Compound, Case, Functional, Remark, (-1/+1) level's depth below the conduction band minimum [eV]
N on O's site in amorphous InGaZnO4 of low density (4.75 g/cm³), "at an O site originally bonded to Ga at 1.84 Å, Ga at 2.02 Å, In at 2.25 Å, Zn at 2.35 Å", r²SCAN, "a learned potential made the glass; not checked against measurements, and a related check on crystals missed; the RPA puts such levels lower in energy; one site in one model", 0.72